Simulation summary

| formula | space group | case | functional | result | expt. |
|---|---|---|---|---|---|
| HfPI | P3m1 | - | PBE+D3(BJ) | lattice parameter along the a axis 3.806 Å; c lattice constant 6.253 Å; mass density 7.121 g/cm^3; ⟨dNN⟩ 2.678 Å; average bond length from Hf to its 3 closest atoms 2.514 Å | - |
| ordered Ge0.8Si0.2 | C2/m | - | LDA | lattice parameter along the a axis 13.09 Å; b lattice parameter 3.950 Å; c lattice constant 9.664 Å; mass density 4.868 g/cm^3; ⟨dNN⟩ 2.397 Å; lattice parameter β (conventional cell) 119.5 deg | - |
| WN | P6_3mc | - | LDA | lattice parameter along the a axis 2.870 Å; mass density 14.56 g/cm^3 | WN (hexagonal, P-6m2): density = 15940 kg/m³ |
| AuCu3Sn4 | P-3m1 | Ge substituting for Sn (next to 3 Au and 3 Cu), 25% Ge | GGA-PBEsol | lattice parameter along the a axis 4.097 Å; c lattice constant 10.19 Å; mean dopant-site bond length (CN = 6) 2.685 Å; change in cell volume per atom -3.996 % | - |